{"formula": "Nb2Ni4O9(10-10)", "sg": "P-3c1", "xc": "r²SCAN+U", "surface energy [J/m2]": 1.20}
{"formula": "IrBa3", "sg": "P63/mcm", "xc": "r²SCAN", "formation enthalpy [eV atom⁻¹]": -0.20}
{"formula": "In2Na2GeS6", "sg": "Cc", "xc": "r²SCAN", "crystal density [g/cc]": 3.17, "energy relative to competing phases [meV atom⁻¹]": -11, "cohesive energy Ec [eV atom⁻¹]": 3.52, "experiment": "density 3.255 g/cm³ (monoclinic, from X-ray cell)"}
{"formula": "V2FeO6", "sg": "C2/c", "xc": "Boltzmann equation in r²SCAN+U", "remark": "without scattering by spins", "lattice thermal conductivity anisotropy κ_max/κ_min at 300 K (r2SCAN+U, BTE)": 1.63, "κ_lat along the lowest-conductivity axis (T = 300 K, BTE, r²SCAN+U) [W/m-K]": 1.95, "r2SCAN+U BTE lattice thermal conductivity κ_lat at 300 K, averaged over x, y and z [W/m-K]": 2.37}